Computed values

Task: estimate the RPBE result for a single W adatom on Al(111) (remark: the same calculation in r2SCAN+rVV10 missed its lab check on barriers; functionals disagree on its spin).
Answer: surface exchange barrier 0.090 eV

Task: estimate the GGA-PBEsol result for a single W adatom on the Cu(111) surface whose outermost layer is one-quarter Mn (remark: not checked against measurements; functionals disagree on its spin; the added element's arrangement is assumed).
Answer: surface exchange barrier 1.456 eV

Task: estimate the RPBE result for a lone Cu adatom on two epitaxial Ag monolayers strained to the in-plane lattice of the underlying Ru(0001) (remark: not checked against measurements; the search for paths was incomplete; a lower site may have been missed; the adatom is metastable, as it's lower once it enters or rearranges the surface; it may sink or react before it hops; the added element's arrangement is assumed).
Answer: surface exchange barrier 0.308 eV

Q: What does GGA-PBEsol give for an individual Co adatom on top of the second pseudomorphic Co layer on Rh(111) (remark: not checked against measurements; a lower route may have been missed; it's partly embedded in the top layer; the added element's arrangement is assumed)?
A: The surface exchange barrier is 0.453 eV.